{"compound": "Be3Zn2O5", "space_group": "R3m", "method": "r2SCAN", "remark": "without LO-TO splitting", "top optical phonon [cm-1]": 1044}
{"compound": "RbLi2Sb (rubidium lithium antimonide)", "space_group": "R-3m", "method": "WC", "remark": "without LO-TO splitting", "top optical phonon [cm-1]": 403}
{"compound": "PdSi2 (palladium silicide)", "space_group": "Fm-3m", "system": "on the lattice of NiSi2", "method": "LDA", "remark": "without LO-TO splitting", "top optical phonon [cm-1]": 398}
{"compound": "ScKF4", "space_group": "P4/mmm", "method": "r2SCAN", "remark": "without LO-TO splitting", "top optical phonon [cm-1]": 463}
{"compound": "LaYMo2N6", "space_group": "Amm2", "system": "-2.25% biaxial strain in the (010) plane, other dimensions held", "method": "r2SCAN", "remark": "without LO-TO splitting", "top optical phonon [cm-1]": 965}
{"compound": "intermetallic LaAgPt2Al2", "space_group": "Cccm", "method": "PBEsol", "remark": "without LO-TO splitting", "top optical phonon [cm-1]": 365}
{"compound": "Lu2AuCuGe2 (lutetium gold copper germanide)", "space_group": "P3m1", "method": "PBEsol", "remark": "without LO-TO splitting", "top optical phonon [cm-1]": 214}
{"compound": "intermetallic Ta4Nb", "space_group": "R-3m", "method": "MACE-MPA-0 (machine-learned potential)", "remark": "without LO-TO splitting", "top optical phonon [cm-1]": 168}
{"compound": "AuCuIn2Se4", "space_group": "I-4", "method": "PBEsol", "remark": "without LO-TO splitting", "top optical phonon [cm-1]": 209}
{"compound": "LiO8", "space_group": "Cm", "system": "+4.5% shear strain between [010] and [100]", "method": "r2SCAN", "remark": "doubtful: the cells may differ in a second way, such as a distortion that only some of them made, so their differences needn't come from the stated change; without LO-TO splitting", "top optical phonon [cm-1]": 1539}
{"compound": "LaMnSbO6", "space_group": "P312", "method": "r2SCAN", "remark": "without LO-TO splitting", "top optical phonon [cm-1]": 692}
{"compound": "TiZr4", "space_group": "R-3m", "method": "PBEsol", "remark": "without LO-TO splitting", "top optical phonon [cm-1]": 153}
{"compound": "Ga4P3Sb", "space_group": "P3m1", "method": "PBEsol", "remark": "without LO-TO splitting", "top optical phonon [cm-1]": 364}
{"compound": "Ti2ZnN (titanium zinc nitride)", "space_group": "P6_3/mmc", "system": "+1% biaxial strain in the (0001) plane", "method": "r2SCAN", "remark": "without LO-TO splitting", "top optical phonon [cm-1]": 599}
{"compound": "intermetallic MgPd2In3", "space_group": "P6/mmm", "method": "vdW-DF-C09", "remark": "without LO-TO splitting", "top optical phonon [cm-1]": 251}
{"compound": "InZn2", "space_group": "R-3m", "method": "PBEsol", "remark": "without LO-TO splitting", "top optical phonon [cm-1]": 186}